Simulation summary

When Vac_N–O_N in beta-Si3N4 [P63/m] (charge -1, spin 1/2, on the N site with 3 Si at a mean 1.73 Å and the N site with 3 Si at a mean 1.74 Å, about Cs symmetry, nucleus: N with 3 Si at 1.68 to 1.73 Å, 3.23 Å from the atom with the most spin, mean of 2 alike) is calculated with r2SCAN on HSE06 geometries (remark: in a test radical the isotropic part was over 25% off the all-electron value), the isotropic ¹⁴N hyperfine coupling a is 1.69 MHz and the axial ¹⁴N hyperfine coupling b (A∥ = a + 2b) is 0.26 MHz.